With r²SCAN+U, we obtain for norrishite (KLiMn₂O₁₂Si₄) a ⟨q_Bader⟩(K) of 0.91 e, a ⟨q_Bader⟩(Li) of 0.91 e, a ⟨q_Bader⟩(Mn) of 1.81 e, a ⟨q_Bader⟩(Si) of 3.34 e and a ⟨q_Bader⟩(O) of -1.57 e.
Calculations on ordered Sr₀.₅Ca₀.₅Au₂ (#71) with DFT (r2SCAN) yield a ⟨q_Bader⟩(Sr) of 1.46 e, a ⟨q_Bader⟩(Ca) of 1.47 e and a ⟨q_Bader⟩(Au) of -0.73 e.
Calculations on AsGeLa₂ (#63) with r²SCAN+rVV10 yield a ⟨q_Bader⟩(La) of 1.49 e, a ⟨q_Bader⟩(Ge) of -1.22 e and a ⟨q_Bader⟩(As) of -1.76 e.
Calculations on FeRbSe₃Yb (#63) with r²SCAN+rVV10 yield a ⟨q_Bader⟩(Rb) of 0.82 e, a ⟨q_Bader⟩(Yb) of 1.62 e, a ⟨q_Bader⟩(Fe) of 0.93 e and a ⟨q_Bader⟩(Se) of -1.12 e.